## polar orthorhombic (Pca21) ZrO2 with Ba on 6.25% of the cation sites and compensating vacancies on 3.12% of the O sites, (111) film at -2% biaxial strain, one quasi-random Zr30Ba2O62 cell
r²SCAN+rVV10 results
remark: not checked against measurements
a-axis lattice constant: 5.277 angstrom
lattice constant b: 5.016 angstrom
unit-cell parameter c: 5.106 angstrom